{"compound": "Ca2FeN2", "space_group": "C2/m", "system": "(001) surface, 22.5 Å film", "method": "HSE06", "remark": "not the ground state; doubtful: it includes the strain energy of another functional's geometry", "specific surface energy [J/m^2]": 1.30}
{"compound": "MnNi2Cu", "space_group": "I4/mmm", "system": "(100) surface, 7.2 Å film", "method": "PBEsol", "specific surface energy [J/m^2]": 2.40}
{"compound": "MnFeAl₂", "space_group": "I4̄m2, #119", "system": "(100) surface, 5.4 Å film", "method": "PBEsol", "specific surface energy [J/m^2]": 2.22}
{"compound": "Cs₃H₂F", "space_group": "Immm, #71", "system": "(001) surface, 6.5 Å film", "method": "BLYP", "specific surface energy [J/m^2]": 0.23}